Calculated properties

We ran r2SCAN+rVV10 on ZrGeTe₃Se (space group P2₁/m) and found that its hole mass in the lightest direction within the layers is 0.28 mₑ and its ratio of the heaviest to the lightest hole mass within the layers is 8.5.